* Cs3TiF7 (P4/mbm): HSE06 theoretical E_g (direct) 5.18 eV, theoretical band gap including spin-orbit coupling 5.17 eV
* cesium terbium neptunium sulfide Cs3Tb3NpS8 (R-3m): HSE06 (remark: 4f levels left out) theoretical E_g (direct) 2.92 eV
* (H3O)2HfF6 (P-3m1): HSE06 theoretical E_g (direct) 9.47 eV, theoretical band gap including spin-orbit coupling 9.42 eV, theoretical minimum direct band gap with spin-orbit coupling 9.47 eV
* Cs3AcO3 (Imma): HSE06 theoretical E_g (direct) 2.45 eV, theoretical band gap including spin-orbit coupling 2.23 eV, theoretical minimum direct band gap with spin-orbit coupling 2.23 eV
* Ca5As3F (I4/mcm): HSE06 theoretical E_g (direct) 1.51 eV, theoretical band gap including spin-orbit coupling 1.44 eV
* C13H8Br3CuN2O (Pc): HSE06 theoretical E_g (direct) 2.62 eV, theoretical band gap including spin-orbit coupling 2.59 eV
* C4H8CrO5 (C2/c): HSE06 theoretical E_g (direct) 4.25 eV
* C8H14N2O9 (P21): r²SCAN+rVV10 theoretical E_g (direct) 4.93 eV
* Cs2Cu3TiF12 (P21/c): HSE06 theoretical E_g (direct) 4.95 eV
* thallium chromium tin sulfide TlCrSnS4 (Pm): HSE06 theoretical E_g (direct) 2.07 eV, theoretical band gap including spin-orbit coupling 1.20 eV
* Ag2AuAsSe4 (I-4): HSE06 theoretical E_g (direct) 0.06 eV, theoretical band gap including spin-orbit coupling 0.00 eV
* SrGa2(SeO3)4 (P-1): HSE06 theoretical E_g (direct) 5.73 eV, theoretical band gap including spin-orbit coupling 5.69 eV